Computed values

| Compound | Space group | Theory | Result |
|---|---|---|---|
| Ni12SnB5 | Immm | DFT-r2SCAN | ρλ product along the least favorable axis 18.6 ×10⁻¹⁶ Ω m² |
| ZnAuTe2 | I-42d | r2SCAN+rVV10 | ρλ product along the least favorable axis 20.4 ×10⁻¹⁶ Ω m² |
| Ba2Zn3SnGe4 | P-4m2 | DFT-r2SCAN | ρλ product along the least favorable axis 525 ×10⁻¹⁶ Ω m² |
| NiPt2Zn3 | P-3m1 | DFT-r2SCAN | ρλ product along the least favorable axis 17.7 ×10⁻¹⁶ Ω m² |
| BaNiZn4 | Immm | DFT-r2SCAN | ρλ product along the least favorable axis 36.6 ×10⁻¹⁶ Ω m² |
| SrCuAu4Sn2 | R-3m | DFT-r2SCAN | ρλ product along the least favorable axis 112 ×10⁻¹⁶ Ω m² |
| NiCu3Au4 | Pmmm | DFT-r2SCAN | ρλ product along the least favorable axis 9.65 ×10⁻¹⁶ Ω m² |
| YAgAl3 | I-4m2 | DFT-r2SCAN | ρλ product along the least favorable axis 33.2 ×10⁻¹⁶ Ω m² |
| V3Pd4 | P6/mmm | DFT-r2SCAN | ρλ product along the least favorable axis 11.5 ×10⁻¹⁶ Ω m² |
| Ca2Rh3CuAs4 | P-4m2 | DFT-r2SCAN | ρλ product along the least favorable axis 27.4 ×10⁻¹⁶ Ω m² |
| HfCoAs2 | P4/nmm | DFT-r2SCAN | ρλ product along the least favorable axis 25.6 ×10⁻¹⁶ Ω m²; current spin polarization 9 % |
| MnRuIr3 | C2/m | DFT-r2SCAN | ρλ product along the least favorable axis 24.7 ×10⁻¹⁶ Ω m² |
| Zr6AuIn | P4/mmm | DFT-r2SCAN | ρλ product along the least favorable axis 19.5 ×10⁻¹⁶ Ω m² |
| Zr2Pt4Zn3 | C2/m | DFT-r2SCAN | ρλ product along the least favorable axis 39.1 ×10⁻¹⁶ Ω m² |
| Ba2RhAgGa | P4/nmm | DFT-r2SCAN | ρλ product along the least favorable axis 65.1 ×10⁻¹⁶ Ω m² |
| La8PtZn2 | C2/m | DFT-r2SCAN | ρλ product along the least favorable axis 32.8 ×10⁻¹⁶ Ω m² |
| Er12Re5C15 | P-62m | DFT-r2SCAN | ρλ product along the least favorable axis 66.6 ×10⁻¹⁶ Ω m²; current spin polarization 23 % |
| Ca5Au2Bi | I4/mcm | DFT-r2SCAN | ρλ product along the least favorable axis 40.4 ×10⁻¹⁶ Ω m²; current spin polarization 16 % |
| SrBiMn2O6 | Cm | r2SCAN+U | ρλ product along the least favorable axis 32.8 ×10⁻¹⁶ Ω m²; current spin polarization 100 % |
| Y2ScGaN | P4/mmm | DFT-r2SCAN | ρλ product along the least favorable axis 21.2 ×10⁻¹⁶ Ω m² |
| Hf3RuGa3 | Cmcm | DFT-r2SCAN | ρλ product along the least favorable axis 27.1 ×10⁻¹⁶ Ω m² |
| La2Fe2Si2B | C2/m | DFT-r2SCAN | ρλ product along the least favorable axis 118 ×10⁻¹⁶ Ω m² |
| Mg5In3 | Cmmm | DFT-r2SCAN | ρλ product along the least favorable axis 11.3 ×10⁻¹⁶ Ω m² |
| CeGa2Al2 | I4/mmm | DFT-r2SCAN | ρλ product along the least favorable axis 14.9 ×10⁻¹⁶ Ω m²; current spin polarization -7 % |
| Hf4N3 | I4/mmm | DFT-r2SCAN | ρλ product along the least favorable axis 14.5 ×10⁻¹⁶ Ω m² |
| CaAg6Sn6 | Immm | DFT-r2SCAN | ρλ product along the least favorable axis 26.6 ×10⁻¹⁶ Ω m² |
| K3Ga2Sb2 | Immm | r2SCAN+rVV10 | ρλ product along the least favorable axis 875 ×10⁻¹⁶ Ω m² |
| Ca3RuGa3 | C2/m | DFT-r2SCAN | ρλ product along the least favorable axis 88.8 ×10⁻¹⁶ Ω m² |
| LaPdCuIn | R3m | DFT-r2SCAN | ρλ product along the least favorable axis 21.5 ×10⁻¹⁶ Ω m² |
| Ba3Pt3Zn | C2/m | DFT-r2SCAN | ρλ product along the least favorable axis 71.1 ×10⁻¹⁶ Ω m² |
| NbMnPd4 | C2/m | DFT-r2SCAN | ρλ product along the least favorable axis 23.7 ×10⁻¹⁶ Ω m² |
| Ni2Pd6Au3 | P-1 | DFT-r2SCAN | ρλ product along the least favorable axis 17.1 ×10⁻¹⁶ Ω m²; current spin polarization 52 % |